Simulation summary

With r2SCAN-L, we obtain for a (11-20)-oriented BaMoO6Sb surface (#149) (thickness t = 10.8 Å) (remark: doubtful: it includes the strain energy of another functional's geometry) a surface energy of 0.55 J/m².
Calculations on the (100) surface of Mo-Ag compound Mo5Ag (#10) (thickness t = 8.0 Å) with HSE yield a density of states within about 0.2 eV of the Fermi level of 0.513 states/eV per atom.
Calculations on hafnium nickel silicide (HfNi2Si2) (#139) with r2SCAN+SOC yield a density of states within about 0.4 eV of the Fermi level of 0.530 states/eV per atom.
With mTASK, we obtain for substitutional Ag on the Si site (AgSi) in Ge2HfO8Si (#6) (1 of 4 replaced) a net spin moment of the cell of 1 μB and a largest spin moment on one atom of 0.262 μB.